Calculated properties

amorphous phase of In-Ga-Zn-O with 4:1:1 cation stoichiometry, In atom (bonded to 6 O; 2.69 Å from the defect) at interstitial H (charge +1; as a hydroxyl; nearest metals Ga at 2.3 Å, Ga at 2.6 Å, In at 2.7 Å, Zn at 3.2 Å and In at 3.2 Å) by LAK on r2SCAN geometries (remark: such values missed their lab check, which had only other elements; a learned potential made the glass) → ¹¹⁵In nuclear quadrupole coupling constant (C_Q) 121 MHz
reactant-complex minimum on the gas-phase potential energy surface for the oxidative addition RuCl2(CO)2 + N2H4 → Ru(NH2)2Cl2(CO)2, singlet spin state by ωB97X-D3(BJ) → ΔS with respect to the free reactants at 298 K and 1 bar -167.7 J/(mol K), overall charge on the first reactant's atoms by Hirshfeld (stockholder) partitioning -0.22 e
elementary step CH2CH(CH)O* + * → CHCH(CH)O* + H* on Ir(100) by r2SCAN+rVV10//rev-vdW-DF2 (remark: the same calculation in rev-vdW-DF2 missed its lab check) → activation energy (E_a) relative to the adsorbed reactant state 0.71 eV
amorphous phase of In-Ga-Zn-O with 5:1:3 cation stoichiometry, O atom (neighbours In at 2.02 Å (which has 4 O), In at 2.17 Å (6 O), In at 2.18 Å (6 O); 3.15 Å from the defect) at an O vacancy with one H 2.3 Å away (charge 0; as H on metal; the missing O was bonded to 3 In and 1 Zn; the metals nearest to the vacant site are In at 1.9 Å, In at 2.0 Å, In at 2.7 Å, Zn at 2.7 Å and In at 3.4 Å) by HSE06 on r2SCAN geometries (remark: not checked against measurements; a learned potential made the glass; the structure isn't a minimum in HSE06; this form is never the stable one in HSE06) → A_iso(¹⁷O) -39.6 MHz, ¹⁷O hyperfine principal value (smallest in magnitude) -27.1 MHz, ¹⁷O hyperfine principal value (intermediate in magnitude) -27.9 MHz, largest-magnitude ¹⁷O A-tensor principal component -63.9 MHz